DFT results

According to r2SCAN ΔSCF on r2SCAN+rVV10 geometries, a Hf atom (in C16H41HfN4; bonded to 4 N, and to O of the surface) of reacted Hf(NEt2)4 (turned into C16H41HfN4 (with H from the slab, on O)) on hydroxylated monoclinic HfO2(-111), with 2.3 terminal OH and 2.3 bridging OH per nm² (coverage 0.57 per nm²) (remark: its lab check passed, but had no case like this; other products may be lower; less sure for a transition metal in a compound) has a XPS chemical shift of Hf 4f7/2 from the substrate component of -1.23 eV, an initial-state part of BE(Hf 4f7/2) − BE(substrate Hf 4f7/2) of -1.18 eV and a relaxation contribution to the Hf 4f7/2 chemical shift with respect to the substrate peak of -0.05 eV.